Mg2ZrN2 (P-3m1), uniaxial strain ∥ [0001]: -1% / PET-OMat-S (machine-learned potential) / lowest optical phonon at the zone centre (negative if imaginary): 164.9 cm⁻¹
fluorine (F) (I4/m), under 2 GPa pressure / r2SCAN+D3(BJ) / lowest optical phonon at the zone centre (negative if imaginary): -92.53 cm⁻¹